First-principles data

We ran DD-PBE0 on HSE06 geometries on a vanadium-for-Si substitution in 4H-SiC (P6$_3$mc) (4H polytype, charge 0, spin 1/2, on the quasi-cubic site of Si, about Cs symmetry, nucleus: V with 4 C at 1.95 to 1.99 Å, part of the defect and with the most spin) (remark: transition-metal guests' couplings missed their lab check; the orbital term is left out, and may be large) and found that its ⁵¹V isotropic HFCC is -61.4 MHz and its vanadium-51 axial hyperfine parameter b (with A∥ = a + 2b) is -89.7 MHz.